First-principles data

DFT (r2SCAN) predicts that Na2LiMnH6 (Fm-3m) has an average volume of sodium atoms by Bader partitioning of 8.8 Å3, an average volume of lithium atoms by Bader partitioning of 3.5 Å3, an average volume of manganese atoms by Bader partitioning of 11.4 Å3 and an average volume of hydrogen atoms by Bader partitioning of 10.0 Å3.

DFT (r2SCAN) gives monoclinic K₂IF₇ (C2/c) an average volume of potassium atoms by Bader partitioning of 19.9 Å3, an average volume of iodine atoms by Bader partitioning of 11.3 Å3 and an average volume of fluorine atoms by Bader partitioning of 15.2 Å3.

r2SCAN+U gives cubic Be₃Mn₄Si₃O₁₂Se (P-43n) an average volume of beryllium atoms by Bader partitioning of 1.4 Å3, an average volume of manganese atoms by Bader partitioning of 12.9 Å3, an average volume of silicon atoms by Bader partitioning of 2.8 Å3, an average volume of oxygen atoms by Bader partitioning of 15.7 Å3 and an average volume of selenium atoms by Bader partitioning of 39.1 Å3.

DFT (r2SCAN) gives rhombohedral Sc₄Pt₂ZnGa (R-3m) an average volume of scandium atoms by Bader partitioning of 10.9 Å3, an average volume of platinum atoms by Bader partitioning of 29.7 Å3, an average volume of zinc atoms by Bader partitioning of 19.7 Å3 and an average volume of gallium atoms by Bader partitioning of 22.0 Å3.

DFT (r2SCAN) predicts that orthorhombic RhAsSe (Pca2₁) has an average volume of rhodium atoms by Bader partitioning of 16.1 Å3, an average volume of arsenic atoms by Bader partitioning of 17.2 Å3 and an average volume of selenium atoms by Bader partitioning of 19.9 Å3.

r2SCAN+U+rVV10 gives CuClF (Pmmn) an average volume of copper atoms by Bader partitioning of 10.2 Å3, an average volume of chlorine atoms by Bader partitioning of 29.2 Å3 and an average volume of fluorine atoms by Bader partitioning of 12.6 Å3.

DFT (r2SCAN) gives hexagonal HfIr₆Si₄ (P-6m2) an average volume of hafnium atoms by Bader partitioning of 13.4 Å3, an average volume of iridium atoms by Bader partitioning of 18.6 Å3 and an average volume of silicon atoms by Bader partitioning of 8.2 Å3.

r2SCAN+U gives monoclinic Tl₂AlPu₃O₁₂ (C2/m) an average volume of thallium atoms by Bader partitioning of 31.1 Å3, an average volume of aluminum atoms by Bader partitioning of 3.3 Å3, an average volume of plutonium atoms by Bader partitioning of 13.9 Å3 and an average volume of oxygen atoms by Bader partitioning of 14.0 Å3.

DFT (r2SCAN) predicts that monoclinic Sr₁₅Pd₅O₂₄ (C2) has an average volume of strontium atoms by Bader partitioning of 16.4 Å3, an average volume of palladium atoms by Bader partitioning of 12.1 Å3 and an average volume of oxygen atoms by Bader partitioning of 13.9 Å3.

r2SCAN+rVV10 gives C6H15AgF6N3P (P-1) an average volume of silver atoms by Bader partitioning of 20.8 Å3, an average volume of carbon atoms by Bader partitioning of 7.1 Å3, an average volume of phosphorus atoms by Bader partitioning of 2.2 Å3, an average volume of nitrogen atoms by Bader partitioning of 12.9 Å3, an average volume of hydrogen atoms by Bader partitioning of 5.1 Å3 and an average volume of fluorine atoms by Bader partitioning of 14.5 Å3.

DFT (r2SCAN) gives tetragonal Lu₂Pd₂In (P4/mbm) an average volume of lutetium atoms by Bader partitioning of 14.9 Å3, an average volume of palladium atoms by Bader partitioning of 23.9 Å3 and an average volume of indium atoms by Bader partitioning of 26.2 Å3.

DFT (r2SCAN) predicts that tetragonal Fe₂IrPt (I4/mmm) has an average volume of iron atoms by Bader partitioning of 9.6 Å3, an average volume of iridium atoms by Bader partitioning of 17.6 Å3 and an average volume of platinum atoms by Bader partitioning of 17.5 Å3.

DFT (r2SCAN) predicts that cubic Mn₃Pd₂₀P₆ (Fm-3m) has an average volume of manganese atoms by Bader partitioning of 12.9 Å3, an average volume of palladium atoms by Bader partitioning of 16.1 Å3 and an average volume of phosphorus atoms by Bader partitioning of 11.8 Å3.

DFT (r2SCAN) predicts that BaYPd4In2 (P-6m2) has an average volume of barium atoms by Bader partitioning of 28.6 Å3, an average volume of yttrium atoms by Bader partitioning of 15.4 Å3, an average volume of palladium atoms by Bader partitioning of 23.6 Å3 and an average volume of indium atoms by Bader partitioning of 22.2 Å3.

DFT (r2SCAN) gives orthorhombic Ba₄Pt₃Ag (Pmm2) an average volume of barium atoms by Bader partitioning of 28.3 Å3, an average volume of platinum atoms by Bader partitioning of 34.2 Å3 and an average volume of silver atoms by Bader partitioning of 31.6 Å3.

r2SCAN+rVV10 predicts that monoclinic RbNaZrS₃ (C2/c) has an average volume of rubidium atoms by Bader partitioning of 28.9 Å3, an average volume of sodium atoms by Bader partitioning of 9.5 Å3, an average volume of zirconium atoms by Bader partitioning of 13.8 Å3 and an average volume of sulfur atoms by Bader partitioning of 36.3 Å3.

DFT (r2SCAN) gives hexagonal lithium iodate an average volume of lithium atoms by Bader partitioning of 3.0 Å3, an average volume of iodine atoms by Bader partitioning of 17.0 Å3 and an average volume of oxygen atoms by Bader partitioning of 15.6 Å3.

r2SCAN+rVV10 gives monoclinic AgBi₂O₃F (P2₁/m) an average volume of silver atoms by Bader partitioning of 20.5 Å3, an average volume of bismuth atoms by Bader partitioning of 18.6 Å3, an average volume of oxygen atoms by Bader partitioning of 13.8 Å3 and an average volume of fluorine atoms by Bader partitioning of 13.1 Å3.

DFT (r2SCAN) predicts that orthorhombic TaRhB₃ (Cmcm) has an average volume of tantalum atoms by Bader partitioning of 11.1 Å3, an average volume of rhodium atoms by Bader partitioning of 13.1 Å3 and an average volume of boron atoms by Bader partitioning of 7.5 Å3.

DFT (r2SCAN) gives cubic YPtAgAu (F-43m) an average volume of yttrium atoms by Bader partitioning of 13.7 Å3, an average volume of platinum atoms by Bader partitioning of 23.8 Å3, an average volume of silver atoms by Bader partitioning of 17.6 Å3 and an average volume of gold atoms by Bader partitioning of 22.7 Å3.

r2SCAN+rVV10 gives monoclinic GaVSe₃ (P2₁/m) an average volume of gallium atoms by Bader partitioning of 14.4 Å3, an average volume of vanadium atoms by Bader partitioning of 10.8 Å3 and an average volume of selenium atoms by Bader partitioning of 30.0 Å3.

DFT (r2SCAN) predicts that BaAu9In2 (R-3m) has an average volume of barium atoms by Bader partitioning of 24.2 Å3, an average volume of gold atoms by Bader partitioning of 20.8 Å3 and an average volume of indium atoms by Bader partitioning of 21.8 Å3.

r2SCAN+rVV10 predicts that monoclinic Ba₃Sn₂P₄ (P2₁/c) has an average volume of barium atoms by Bader partitioning of 28.5 Å3, an average volume of tin atoms by Bader partitioning of 24.8 Å3 and an average volume of phosphorus atoms by Bader partitioning of 35.6 Å3.

DFT (r2SCAN) gives BaMg3Au (P21/m) an average volume of barium atoms by Bader partitioning of 29.2 Å3, an average volume of magnesium atoms by Bader partitioning of 20.7 Å3 and an average volume of gold atoms by Bader partitioning of 44.8 Å3.